Al<sub>2</sub>MgO<sub>4</sub> spinel (Fd-3m, #227), Nb replacing Al
functional: HSE06 hybrid DFT
Nb–O nearest-neighbour bond length for charge -1: 2.18 angstrom
Δr(Nb) from the lattice site, q = -1: 0.01 angstrom